## CaV2O5 in Cmcm
r²SCAN+U results
energy above hull: 67 meV/atom
density: 3.20 g/cm³

## triclinic NaGd(SeO4)2 in P-1, No. 2
DFT-r2SCAN results
energy above hull: 0.0 meV/atom
cohesive energy: 4.39 eV/atom
density: 4.76 g/cm³